[PBEsol on r2SCAN+rVV10 geometries] a free-standing (001) film of 6 cation layers cut from polar orthorhombic (Pca21) ZrO2, polar axis c, with 1 HCl taken up on each face per 27 Å² cell, faces named by its polarization as cut (remark: not checked against measurements; the film left that phase as it relaxed, and what it became depends on the search): excess energy per surface area (mean of both faces, relative to the crystal and free HCl at 0 K) = 0.232 J/m², energy relative to the bulk monoclinic (P21/c) phase and free HCl at 0 K = 116.6 meV per cation
[PBEsol on r2SCAN+rVV10 geometries] Pmn21-HfO2 (polar orthorhombic) as a freestanding (011) slab 5 cation layers thick, reference cell for hkl: 3.4 × 5.1 × 3.8 Å, O → NH substitutions per face: 2 per 43 Å² (remark: not checked against measurements; includes the effect of the field from its faces' net charge; it may have no barrier to the lower form; only metastable): excess energy per surface area (mean of both faces, relative to the crystal and free NH3 and H2O at 0 K) = 2.270 J/m², energy relative to the bulk monoclinic (P21/c) phase and free NH3 and H2O at 0 K = 730.5 meV per cation